Simulation summary

We ran ωB97M-V/C-PCM//B3LYP-D4 on Ge–Ge bond cleavage by water in the Ge cluster model GeF3-GeH3 in the aqueous phase (microsolvated by 3 additional waters, in pure water, associative channel, not the lowest located) (remark: this method missed its lab check; ωB97M-V's barriers for Ge and SiGe are far above those from measured etch rates) and found that its Gibbs free energy of activation ΔG‡ at 25 °C for the greatest climb from the reactants or any previously reached minimum is 198.2 kJ mol⁻¹.